Computed values

We ran r2SCAN on the MgPt3Ga3 (10-11) surface [R-3, no. 148] (film thickness 11.0 Å) and found that its density of states within about 0.2 eV of the Fermi level is 0.300 states/eV per atom.
We ran OFR2 on ZrTi2V2N5 [I4/mmm, no. 139] and found that its density of states within about 0.2 eV of the Fermi level is 0.576 states/eV per atom.
We ran r2SCAN on a (100) film of BaAgCuSb2 (about 7 Å thick (on the ordered crystal's own axes)) and found that its work function is 4.0 eV.
We ran HSE06 on Fe5CoPt4 [Pmmm, no. 47] (remark: doubtful: the cells may be in different spin or electronic states, so their differences needn't come from the stated change) and found that its density of states within about 0.4 eV of the Fermi level is 0.383 states/eV per atom and its spin polarisation near the Fermi level is -53.44 %.